| formula | symmetry | system | method | remark | result |
|---|---|---|---|---|---|
| cubic Al2Ca | Fd-3m, #227 | Ca on the Al site | r2SCAN + defect scattering theory | not checked against measurements | residual resistivity per atomic percent in the dilute limit 17.4 μΩ cm per at.% |
| gas-phase reaction AlCl2(NH2) → AlCl2 + NH2 | - | - | PBE0-D3(BJ) | - | initial-state Al-N bond length for the ligand that is lost 1.746 Å; total Wiberg-Mayer bond order to the leaving ligand 0.94; relaxed force constant of the bond that breaks 431 N/m; sum of Bader atomic charges over the leaving ligand in the reactant -0.78 e; ΔE_elec for dissociation into unrelaxed fragments 447 kJ mol⁻¹ |
| unsupported 6-cation-layer (001) slab cleaved from ferroelectric o-HfO2 (Pca21) | - | polar axis c, in-plane lattice relaxed, with areas as cut, with 1 × (OH⁻ added on the positive face and H⁺ added on the negative face) per 26 Å² cell | r2SCAN+rVV10 | not checked against measurements; rough, as the bare film leaves this phase | adsorption energy ΔE_ads of H2O on the bare slab, normalized per pair of surface charges added (negative if stabilizing) -0.471 eV |
| cubic cobalt disilicide (CoSi2) | Fm-3m, #225 | freestanding (111) thin film (t = 2.97 nm), 29 atomic layers, both faces Si-terminated and cut 1.53 Å above the next Si layer | r²SCAN | - | density of states at the Fermi level 0.339 states/(eV atom) |
| amorphous InGaZnO4 with a low mass density of 5.53 g cm⁻³ | - | Ga atom (bonded to 4 O at 1.83 to 1.90 Å) (the 4th highest in coupling of 4 such), defect-free, quenched sample 2 | LAK on r2SCAN geometries | such values missed their lab check; a learned potential made the glass | C_Q(⁷¹Ga) -18.0 MHz |
| α-aluminum(III) oxide | R-3c, #167 | Sb-on-Al substitution, net spin 0 μB at charge +2 and 1 μB at charge +1 | HISS + one-dimensional multiphonon theory with HSE06 coupling | one charge is never the lowest (negative U); from an extrapolated curve; other routes probably dominate; such values missed their lab check badly, and real capture can be far faster | direct nonradiative multiphonon electron capture cross section at T = 300 K, initial charge state +2 5.9e-17 cm² |
| α-quartz silicon(IV) oxide | - | F-on-O substitution next to a C-on-Si substitution, charge +1, C1 symmetry, local vibrational mode: the highest of 4 | PBEsol at r2SCAN's lattice | its lab check passed, but had no case like this | harmonic vibrational wavenumber 1518 1/cm |
| decomposition of adsorbed Mo(CH2CHCH2)(CO)2 to adsorbed Mo(CH2CHCH2)(CO) and adsorbed CO on the Mo(110) surface | - | - | harmonic transition-state theory on RPBE//rev-vdW-DF2 | - | lg(k_fwd/s⁻¹) at 200 °C 13.0; lg(k_fwd/s⁻¹) at 300 °C 13.1; lg(k_fwd/s⁻¹) at 400 °C 13.1; log10(k_rev/s⁻¹) at 300 °C, per site at unit coverages 10.8 |
| gas-phase ligand-exchange reaction MoI4 + AlH3 → MoHI3 + AlH2I | - | - | PBE0-D3(BJ)//ωB97X-D3(BJ) | not checked against measurements | enthalpy of reaction at 298 K -20.4 kJ mol⁻¹ |
| hexagonal gallium mononitride | - | Ga vacancy next to a Si-on-Ga substitution, charge 0, spin 1, about C1 symmetry, nucleus: Si with 4 N at 1.70 to 1.80 Å, part of the defect, 5.15 Å from the atom with the most spin | PBEsol on HSE06 geometries | the ground state is unsure; the isotropic part lacks core polarization | ²⁹Si isotropic hf coupling (Axx + Ayy + Azz)/3 0.26 MHz; A_dip(²⁹Si) (A∥ = A_iso + 2A_dip) -0.12 MHz |
| a-InGaZnO (In:Ga:Zn = 1:1:4) | - | 48 Zn atoms, defect-free, quenched sample 1 | r²SCAN | not checked against measurements; a learned potential made the glass | SD over atoms of the Zn 1s chemical shift (initial state) 0.27 eV; lowest Zn 1s core-electron binding energy (CEBE) shift from the site average in the initial-state picture -0.57 eV; maximum initial-state Zn 1s binding-energy shift relative to the mean over these atoms 1.12 eV |
| single Ir adatom on the fcc Ir (100) surface | - | ideal cut | r²SCAN | not checked against measurements; uses lower magnetic states in which it wasn't relaxed | formation energy relative to the bulk 0.75 eV |
| hexagonal zirconium (Zr) | P6_3/mmc, #194 | substitutional Si | RPBE on r2SCAN geometries | not checked against measurements | E_sol(Si) vs. bulk Si -0.88 eV |
| gas-phase reaction Ta(NtBu)(NH2)3 → Ta(NtBu)(NH2)2 + NH2 | - | - | r2SCAN-D4//PBE0-D3(BJ) | not checked against measurements | ΔH_diss(298 K) of the bond 411.4 kJ mol⁻¹ |
| 2H-aluminium nitride | - | N vacancy next to a Si-on-Al substitution, in its lowest form at each charge | r²SCAN | not checked against measurements | lowest eigenvalue of the elastic dipole tensor in charge state 0 (positive for lattice expansion) -10.3 eV; second-largest principal component of the elastic dipole tensor for charge state 0 (positive if the defect expands the lattice) -10.3 eV; highest principal component of the elastic dipole tensor, P_max (charge state 0, positive for expansion of the host) 9.9 eV |
| reaction GeF(OH)3(g) + e⁻ → GeF(OH)2⁺(g) + OH(g) + 2e⁻ | - | - | r2SCAN-D4//ωB97X-D3(BJ) | not checked against measurements | thermodynamic energy threshold E_thr at 0 K 12.74 eV |
| initially bare Ge(100), with buckled dimers (p(2×2)), after adsorbing 7.8 Br per nm² | - | 1.28 nm² cell | rev-vdW-DF2//r2SCAN+rVV10 | a rebuilt layer, which a real surface needn't reach; r2SCAN+rVV10 missed its lab check on level shifts | E_vac(modified) − E_vac(unmodified), each relative to the potential deep in the slab 1.13 eV |
| the gas-phase dissociation CF3CH=CF2 → CF2CHCF2 + F | - | parent molecule: 1,1,3,3,3-pentafluoropropene | PBE0-D3(BJ)//ωB97X-D3(BJ) | not checked against measurements | bond strength (BDE, 0 K) 4.79 eV |
| gas-phase dissociation MoCp2F → MoCpF + Cp | - | - | PBE0-D3(BJ)//ωB97X-D3(BJ) | not checked against measurements | bond strength (BDE, 0 K) 3.28 eV |
| gas-phase Mo(CO)4(N2) fragmentation yielding Mo(CO)4 and N2 | - | - | PBE0-D3(BJ)//ωB97X-D3(BJ) | not checked against measurements | bond strength (BDE, 0 K) 0.88 eV |
| amorphous Si3N4 with 4.3×10¹⁴ cm⁻² NH2 and 4.3×10¹⁴ cm⁻² NH | - | MoF6 adsorbed, 1.16 nm² cell | r2SCAN+rVV10 | one patch of a glass that a learned potential made; the slab has a lower form | μ_cell(after adsorption) − μ_cell(before adsorption), positive for the positive end outward -0.67 e Å; ΔE_ZPE of adsorption 0.10 eV; harmonic entropy change of adsorption, ΔS_ads(250 °C, 1 bar) -183 J/(mol K) |
| reaction W(NH3)(g) + e⁻ → W⁻(g) + NH3⁺(g) + e⁻ | - | - | PBE0-D3(BJ)//ωB97X-D3(BJ) | not checked against measurements | thermodynamic energy threshold E_thr at 0 K 10.02 eV |
| polar Pca2₁ HfO2 containing In on 6.25% of cation sites together with compensating O-site vacancies on 1.56% of O sites | - | (111) film at 0% biaxial strain, one quasi-random Hf30In2O63 cell, single domain, axis 1 the long one and 3 along the polarization as counted from fluorite | r2SCAN+rVV10 | not checked against measurements | elastic stiffness coefficient c11 (Voigt notation) 390 GPa; elastic stiffness coefficient c22 (Voigt notation) 404 GPa; elastic stiffness coefficient c33 (Voigt notation) 404 GPa; elastic stiffness coefficient c23 (Voigt notation) 135 GPa; elastic stiffness coefficient c13 (Voigt notation) 120 GPa; elastic stiffness coefficient c12 (Voigt notation) 154 GPa |
| clean copper (111) surface | - | reaction Ru(EtCp)2 → C14H17Ru* + H* (by C-H scission; Ru(EtCp)2 = bis(ethylcyclopentadienyl)ruthenium) at a full inhibitor layer of methanethiol (bound by MeSH → CH3S* + ½ H2; 6.1 per nm²), 1.48 nm² cell | r2SCAN+rVV10 | not checked against measurements; a surface atom is drawn up, over an unknown barrier | reaction energy with the products still adsorbed, referenced to the separated reactants 0.83 eV |
| wurtzite AlN co-doped with Mg (16.7% of cation sites) and Zr (16.7% of cation sites) | - | (0001) film at -1% biaxial strain, one quasi-random Al32Mg8Zr8N48 cell | PBEsol | the same calculation in r2SCAN+rVV10 missed its lab check | squared thickness-mode coupling factor k_t² 14.7 % |
| cuprite (red copper oxide) | - | H interstitial next to an O vacancy, charge -1, atom: O with 4 Cu at 1.82 to 1.89 Å, 2.5 Å from the defect | r2SCAN ΔSCF | such values missed their lab check | initial-state O 1s binding-energy shift with respect to the pristine crystal -0.79 eV |
| ferroelectric orthorhombic zirconium(IV) oxide | - | P-on-O substitution, on the 4a site with 3 Zr + 1 O neighbours at a mean 2.23 Å | HSE06 | the host's gap may be too narrow; not checked against measurements | ε(+/3+) − Ev 2.95 eV; Ec − ε(+/3+) 2.57 eV; ε(-/+) − Ev 3.31 eV; Ec − ε(-/+) 2.22 eV |
| a-InGaZnO (In:Ga:Zn = 1:3:6) | - | O atom (bonded to 1 Ga and 3 Zn at 1.86 to 2.23 Å), defect-free, quenched sample 1 | r²SCAN | such values missed their lab check; a learned potential made the glass | ¹⁷O C_Q -3.15 MHz; asymmetry ηQ of the quadrupole coupling tensor 0.88 |
| rutile TiO2 with 1 Al for Ti and 1 interstitial H in 8 formula units | - | lowest arrangement found, (110) film clamped to the lattice of IrO2, space group P1, the ideal rutile cell's axes a ≤ b | LDA | the same calculation in PBEsol on the r2SCAN+rVV10 structure missed its lab check | high-frequency dielectric constant along a 6.55; relative permittivity at optical frequencies for E ∥ b 6.67; ε∞ along c 6.93 |
| a-InGaZnO (In:Ga:Zn = 10:1:1) | - | O atom (bonded to 3 In and 1 Zn at 2.00 to 2.49 Å), defect-free, quenched sample 1 | HSE06 on r2SCAN geometries | such values missed their lab check; a learned potential made the glass | ¹⁷O C_Q 1.86 MHz |
| amorphous In-Ga mixed oxide with a molar In-to-Ga ratio of 3:1 | - | O atom (of a hydroxyl; neighbours In at 2.15 Å (which has 6 O), In at 2.27 Å (5 O); H at 0.967 Å; 0.97 Å from the defect) at interstitial H (charge -1; as a hydroxyl; nearest metals In at 2.5 Å, In at 2.7 Å, In at 2.7 Å, In at 2.7 Å and In at 2.8 Å) | HSE06 ΔSCF on r2SCAN geometries | a learned potential made the glass; it may ionize in a larger cell; metals trap two of the electrons, and in HSE06 such forms are almost never as stable as charge +1; without the cell's charged background, about 0.2 eV higher per unit of positive charge | EB(O 1s) − ⟨EB(O 1s, defect-free film)⟩ 0.46 eV |
| the gas-phase dissociative electron attachment e⁻ + V(OH)2 → V(OH) + OH⁻ | - | - | B2GP-PLYP-D3(BJ)//ωB97X-D3(BJ) | not checked against measurements | thermodynamic energy threshold E_thr at 0 K 3.53 eV |